First-principles data

## PdCd2Zn (space group No. 25)
r2SCAN meta-GGA results
enthalpy of formation: -0.23 eV per atom